DFT results

At the rev-vdW-DF2 level, the band of the Si-O stretch of O bonded to Hf and Si (mixed with the Hf-O stretch of O bonded to Hf and Si; one mode per cell) at the reacting site before the step O-HfCl3* + iPrOH → O-HfCl2(OiPr)* + HCl (earlier: HfCl4 binds at O-H and loses Cl as HCl) on Q³ α-cristobalite SiO2(101) surface (4.9 SiOH nm⁻²) (1.6 nm² surface cell) (remark: not checked against measurements) shows an IR intensity per cell from the dynamic dipole normal to the surface of 350 km/mol.